DFT results

quadruple perovskite Sn4Cu3SrO12; r²SCAN+U; r2SCAN+U BTE 4ph share of heat-carrying phonon scattering at T = 300 K 5.0 %